formula, symmetry, system, theory, remark, result
O2Y2Zr, "I4/mmm, #139", constrained to the La2ZrO2 lattice, r2SCAN, -, mean density of states in a window of roughly ±0.2 eV centred on EF 0.921 states/eV per atom
Sn7C3, Cm, -, PBEsol, doubtful, mean density of states in a window of roughly ±0.2 eV centred on EF 0.213 states/eV per atom
W6PtRh, P4/mmm, -, PBEsol, -, mean density of states in a window of roughly ±0.2 eV centred on EF 0.882 states/eV per atom
CaPt2ZnSn, P4/nmm, -, AM05, -, mean density of states in a window of roughly ±0.2 eV centred on EF 0.450 states/eV per atom
B3Ti, "R-3m, #166", -, MS2, -, mean density of states in a window of roughly ±0.2 eV centred on EF 0.277 states/eV per atom
Hg3Se5Sn2, "I4/mmm, #139", -, PBEsol, -, mean density of states in a window of roughly ±0.2 eV centred on EF 0.283 states/eV per atom
Co4W, "I4/m, #87", -, HSE06, -, mean density of states in a window of roughly ±0.2 eV centred on EF 0.295 states/eV per atom; spin polarisation near the Fermi level -65.17 %; maximum atom-resolved spin moment 1.627 μ_B
PrPd2In, Fm-3m, on the lattice of PrAg2In, r2SCAN, -, mean density of states in a window of roughly ±0.2 eV centred on EF 2.151 states/eV per atom; Fermi velocity averaged over the Fermi surface 1.781 10⁵ m/s; spin polarisation near the Fermi level 74.00 %; maximum atom-resolved spin moment 2.021 μ_B
Fe2Ge2Mg2N, "C2/m, #12", -, r2SCAN, -, mean density of states in a window of roughly ±0.2 eV centred on EF 0.478 states/eV per atom
AlBPSb, Pm, -1% biaxial strain in the (001) plane, HSE06, "doubtful: the k-mesh, or the interpolation on it, may be too coarse", mean density of states in a window of roughly ±0.2 eV centred on EF 0.073 states/eV per atom
Au7Ni, "I4/mmm, #139", -, HISS, -, mean density of states in a window of roughly ±0.2 eV centred on EF 0.304 states/eV per atom
Fe7Pb, "I4/mmm, #139", -, r2SCAN, -, mean density of states in a window of roughly ±0.2 eV centred on EF 0.563 states/eV per atom; spin polarisation near the Fermi level -41.06 %; maximum atom-resolved spin moment 2.811 μ_B; orbital part of the moment on the most strongly magnetic element 0.061 μ_B
Hf4Mo, "R-3m, #166", constrained to the Ta4Mo lattice, LAK, -, mean density of states in a window of roughly ±0.2 eV centred on EF 0.713 states/eV per atom
ZrGe2, P6222, -, PBEsol, -, mean density of states in a window of roughly ±0.2 eV centred on EF 0.398 states/eV per atom; Hill shear modulus 90.06 GPa; VRH Young's modulus 218.2 GPa; stiffness matrix element C11 253.6 GPa; stiffness matrix element C12 57.08 GPa; stiffness matrix element C13 48.20 GPa
Ge2HgS2Te, "P-3m1, #164", pressure: 1.5 GPa, TM, -, mean density of states in a window of roughly ±0.2 eV centred on EF 0.164 states/eV per atom
AgAlCo, "P3m1, #156", -, PBEsol, -, mean density of states in a window of roughly ±0.2 eV centred on EF 0.693 states/eV per atom; spin polarisation near the Fermi level -46.11 %; Hill shear modulus 46.43 GPa; VRH Young's modulus 124.4 GPa; stiffness matrix element C11 199.3 GPa; stiffness matrix element C12 111.0 GPa
BaPdZn3, "Pm-3m, #221", -, r2SCAN, -, mean density of states in a window of roughly ±0.2 eV centred on EF 0.442 states/eV per atom; Hill shear modulus 24.50 GPa; VRH Young's modulus 64.71 GPa; stiffness matrix element C11 149.9 GPa; stiffness matrix element C12 15.34 GPa; stiffness matrix element C44 10.46 GPa
AlAuLa, "P-6m2, #187", -, rSCAN, -, mean density of states in a window of roughly ±0.2 eV centred on EF 0.810 states/eV per atom; Fermi velocity averaged over the Fermi surface 3.531 10⁵ m/s
NbSn4Ta, "I422, #97", "+4.5% biaxial strain in (110), no Poisson relaxation", r2SCAN+SOC, -, mean density of states in a window of roughly ±0.2 eV centred on EF 0.594 states/eV per atom
AlGaN2, P21/m, -, vdW-DF-C09, -, mean density of states in a window of roughly ±0.2 eV centred on EF 0.210 states/eV per atom
Mo2O3, "R-3c, #167", uniaxially strained by -2% along [11-20], r2SCAN, -, mean density of states in a window of roughly ±0.2 eV centred on EF 0.125 states/eV per atom; strain energy Es 4.483 meV/atom; uniaxial stress (tension positive) -6.823 GPa
LaCeMn2Al6, Fm-3m, -, PBEsol+SOC, -, mean density of states in a window of roughly ±0.2 eV centred on EF 1.135 states/eV per atom; maximum atom-resolved spin moment 0.578 μ_B; largest single-atom μ_orb (magnitude) 0.763 μ_B
NiSe4Y5, "I4/m, #87", (001)-plane biaxial strain: +0.8%, HISS, -, mean density of states in a window of roughly ±0.2 eV centred on EF 0.561 states/eV per atom; strain energy Es 1.613 meV/atom; average of the two in-plane principal stresses (tension taken as positive) 1.283 GPa
GaMnPd2, "I4/mmm, #139", -, r2SCAN, -, mean density of states in a window of roughly ±0.2 eV centred on EF 0.427 states/eV per atom; Fermi velocity averaged over the Fermi surface 5.708 10⁵ m/s; spin polarisation near the Fermi level -17.69 %; maximum atom-resolved spin moment 3.954 μ_B